formula & space group & case & functional & remark & result \\
\hline
Au₂SnF₈ & P1̄, No. 2 & electron carriers & r2SCAN + spin-orbit coupling & - & Seebeck coefficient (1e+18 cm⁻³ doping, 900 K) -811 uV/K; Seebeck coefficient (1e+19 cm⁻³ doping, 900 K) -614 uV/K; Seebeck coefficient (1e+20 cm⁻³ doping, 900 K) -415 uV/K; Seebeck coefficient (1e+21 cm⁻³ doping, 900 K) -211 uV/K \\
Sr₄MgSi₂N₆ & Fddd, No. 70 & p-type conduction & r2SCAN + spin-orbit coupling & - & Seebeck coefficient (1e+18 cm⁻³ doping, 900 K) 779 uV/K; Seebeck coefficient (1e+19 cm⁻³ doping, 900 K) 580 uV/K; Seebeck coefficient (1e+20 cm⁻³ doping, 900 K) 382 uV/K; Seebeck coefficient (1e+21 cm⁻³ doping, 900 K) 187 uV/K \\
TlCl₂ & I4₁/a, No. 88 & p-type conduction & HSE06 + spin-orbit coupling & The holes are so heavy that they may hop rather than move in bands, which the calculation assumes & Seebeck coefficient (1e+18 cm⁻³ doping, 900 K) 821 uV/K; Seebeck coefficient (1e+19 cm⁻³ doping, 900 K) 622 uV/K; Seebeck coefficient (1e+20 cm⁻³ doping, 900 K) 424 uV/K; Seebeck coefficient (1e+21 cm⁻³ doping, 900 K) 226 uV/K \\
La₂YSbO₇ & Imma, No. 74 & electron carriers & HSE06 + spin-orbit coupling & - & Seebeck coefficient (1e+18 cm⁻³ doping, 900 K) -550 uV/K; Seebeck coefficient (1e+19 cm⁻³ doping, 900 K) -354 uV/K; Seebeck coefficient (1e+20 cm⁻³ doping, 900 K) -170 uV/K \\
Ag₂MgGeS₄ & Pmn2₁, No. 31 & electron carriers & r2SCAN + spin-orbit coupling & - & Seebeck coefficient (1e+18 cm⁻³ doping, 900 K) -467 uV/K; Seebeck coefficient (1e+19 cm⁻³ doping, 900 K) -274 uV/K; Seebeck coefficient (1e+20 cm⁻³ doping, 900 K) -120 uV/K \\
AgBiIn₄S₈ & R3m, No. 160 & p-type conduction & r2SCAN + spin-orbit coupling & The undoped crystal's own electrons and holes change the coefficient by 10 μV/K or more up to 10¹⁸ per cm³ at 300 K, up to 10¹⁹ at 600 K and up to 10²⁰ at 900 K, and the second set's often at heavier doping and lower temperature too. Those values, of which some even have their sign reversed, hang on the gap, and on giving electrons and holes the same relaxation time. r2SCAN usually makes a gap too narrow. HSE06 gives these bands a gap of 0.66 eV & Seebeck coefficient (1e+18 cm⁻³ doping, 900 K) -142 uV/K; Seebeck coefficient (1e+19 cm⁻³ doping, 900 K) -101 uV/K; Seebeck coefficient (1e+20 cm⁻³ doping, 900 K) 238 uV/K; Seebeck coefficient (1e+21 cm⁻³ doping, 900 K) 128 uV/K \\
cuprite-type Ag₂O & - & p-type conduction & HSE06 + spin-orbit coupling & - & Seebeck coefficient (1e+18 cm⁻³ doping, 900 K) 610 uV/K; Seebeck coefficient (1e+19 cm⁻³ doping, 900 K) 486 uV/K; Seebeck coefficient (1e+20 cm⁻³ doping, 900 K) 302 uV/K; Seebeck coefficient (1e+21 cm⁻³ doping, 900 K) 164 uV/K \\
SiTe & Cm, No. 8 & electron carriers & r2SCAN + spin-orbit coupling & The undoped crystal's own electrons and holes change the coefficient by 10 μV/K or more up to 10¹⁸ per cm³ at 600 K and up to 10¹⁹ at 900 K, and the second set's often at heavier doping and lower temperature too. Those values hang on the gap, and on giving electrons and holes the same relaxation time. r2SCAN usually makes a gap too narrow. HSE06 gives these bands a gap of 0.92 eV & Seebeck coefficient (1e+18 cm⁻³ doping, 900 K) -139 uV/K; Seebeck coefficient (1e+19 cm⁻³ doping, 900 K) -370 uV/K; Seebeck coefficient (1e+20 cm⁻³ doping, 900 K) -286 uV/K; Seebeck coefficient (1e+21 cm⁻³ doping, 900 K) -121 uV/K \\
RuAsP & Pmn2₁, No. 31 & electron carriers & HSE06 + spin-orbit coupling & - & Seebeck coefficient (1e+18 cm⁻³ doping, 900 K) -510 uV/K; Seebeck coefficient (1e+19 cm⁻³ doping, 900 K) -458 uV/K; Seebeck coefficient (1e+20 cm⁻³ doping, 900 K) -267 uV/K; Seebeck coefficient (1e+21 cm⁻³ doping, 900 K) -112 uV/K \\
wurtzite-derived Zn₃MoN₄ & - & p-type conduction & r2SCAN + spin-orbit coupling & - & Seebeck coefficient (1e+18 cm⁻³ doping, 900 K) 758 uV/K; Seebeck coefficient (1e+19 cm⁻³ doping, 900 K) 560 uV/K; Seebeck coefficient (1e+20 cm⁻³ doping, 900 K) 364 uV/K; Seebeck coefficient (1e+21 cm⁻³ doping, 900 K) 188 uV/K \\
CaHgO2 & R-3m & electrons & r2SCAN + spin-orbit coupling & - & Seebeck coefficient (1e+18 cm⁻³ doping, 900 K) -757 uV/K; Seebeck coefficient (1e+19 cm⁻³ doping, 900 K) -559 uV/K; Seebeck coefficient (1e+20 cm⁻³ doping, 900 K) -361 uV/K; Seebeck coefficient (1e+21 cm⁻³ doping, 900 K) -173 uV/K \\
Ca2ZnSb2 & Cmc21 & electrons & r2SCAN + spin-orbit coupling & The undoped crystal's own electrons and holes change the coefficient by 10 μV/K or more up to 10¹⁸ per cm³ at 600 K and up to 10¹⁹ at 900 K, and the second set's often at heavier doping and lower temperature too. Those values hang on the gap, and on giving electrons and holes the same relaxation time. r2SCAN usually makes a gap too narrow. HSE06 gives these bands a gap of 0.49 eV & Seebeck coefficient (1e+18 cm⁻³ doping, 900 K) -74 uV/K; Seebeck coefficient (1e+19 cm⁻³ doping, 900 K) -232 uV/K; Seebeck coefficient (1e+20 cm⁻³ doping, 900 K) -159 uV/K \\
PtSi3As2 & P1 & holes & HSE06 + spin-orbit coupling & - & Seebeck coefficient (1e+18 cm⁻³ doping, 900 K) 228 uV/K; Seebeck coefficient (1e+19 cm⁻³ doping, 900 K) 462 uV/K; Seebeck coefficient (1e+20 cm⁻³ doping, 900 K) 280 uV/K; Seebeck coefficient (1e+21 cm⁻³ doping, 900 K) 113 uV/K \\
AgZnAsS₃ & Cc, No. 9 & p-type conduction & HSE06 + spin-orbit coupling & - & Seebeck coefficient (1e+18 cm⁻³ doping, 900 K) 743 uV/K; Seebeck coefficient (1e+19 cm⁻³ doping, 900 K) 544 uV/K; Seebeck coefficient (1e+20 cm⁻³ doping, 900 K) 347 uV/K; Seebeck coefficient (1e+21 cm⁻³ doping, 900 K) 159 uV/K \\
MgHf₂O₅ & Cmcm, No. 63 & electron carriers & HSE06 + spin-orbit coupling & - & Seebeck coefficient (1e+18 cm⁻³ doping, 900 K) -617 uV/K; Seebeck coefficient (1e+19 cm⁻³ doping, 900 K) -421 uV/K; Seebeck coefficient (1e+20 cm⁻³ doping, 900 K) -242 uV/K; Seebeck coefficient (1e+21 cm⁻³ doping, 900 K) -113 uV/K \\
SrTiTeO6 & P312 & holes & r2SCAN + spin-orbit coupling & The holes are so heavy that they may hop rather than move in bands, which the calculation assumes & Seebeck coefficient (1e+18 cm⁻³ doping, 900 K) 859 uV/K; Seebeck coefficient (1e+19 cm⁻³ doping, 900 K) 660 uV/K; Seebeck coefficient (1e+20 cm⁻³ doping, 900 K) 462 uV/K; Seebeck coefficient (1e+21 cm⁻³ doping, 900 K) 264 uV/K \\